With DFT (PBEsol), we obtain for orthorhombic intermetallic Ca₂NiCu (Amm2) a density of 3.864 g/cm³, a mean distance to the nearest neighbour of 2.647 Å, a lattice constant a of 4.038 Å, a lattice constant b of 4.088 Å, a lattice constant c of 10.54 Å and a mean distance from the Ca site to its 7 nearest neighbours of 3.007 Å.

With DFT (r2SCAN), we obtain for tetragonal Be₂Li₂PSb (P4mm) a density of 3.294 g/cm³, a mean distance to the nearest neighbour of 2.451 Å, a lattice constant a of 3.827 Å, a lattice constant c of 6.356 Å and a mean distance from the Sb site to its 4 nearest neighbours of 2.486 Å.

With DFT (PBEsol), we obtain for FeCo4 (I4/m) a density of 9.144 g/cm³, a mean distance to the nearest neighbour of 2.438 Å, a lattice constant a of 5.514 Å, a lattice constant c of 3.483 Å and a mean distance from the Co site to its 12 nearest neighbours of 2.464 Å.

Calculations on tetragonal Nb₄Si₃GeTe₄ (I4̄2m) with r2SCAN+D3(BJ) yield a density of 6.849 g/cm³, a mean distance to the nearest neighbour of 2.669 Å, a lattice constant a of 5.012 Å, a lattice constant c of 20.05 Å and a mean distance from the Te site to its 4 nearest neighbours of 2.878 Å.

Calculations on cubic PIN (Fm3̄m) with DFT (r2SCAN) yield a density of 8.636 g/cm³, a mean distance to the nearest neighbour of 2.177 Å, a lattice constant a of 8.205 Å and a mean distance from the In site to its 6 nearest neighbours of 2.125 Å.

Calculations on trigonal In₂GaBAs₄ (P3m1) with DFT (r2SCAN) yield a density of 5.430 g/cm³, a mean distance to the nearest neighbour of 2.389 Å, a lattice constant a of 4.001 Å, a lattice constant c of 13.45 Å and a mean distance from the In site to its 4 nearest neighbours of 2.572 Å.

Calculations on trigonal LiIrSe₂ (lithium iridium selenide) (P3̄m1) with DFT (r2SCAN) yield a density of 8.187 g/cm³, a mean distance to the nearest neighbour of 2.579 Å, a lattice constant a of 3.807 Å and a mean distance from the Li site to its 8 nearest neighbours of 2.780 Å.

With DFT (PBEsol), we obtain for tetragonal nickel monogermanide (I4₁/amd) a density of 8.669 g/cm³, a mean distance to the nearest neighbour of 2.518 Å, a lattice constant a of 3.561 Å, a lattice constant c of 7.933 Å and a mean distance from the Ge site to its 12 nearest neighbours of 2.616 Å.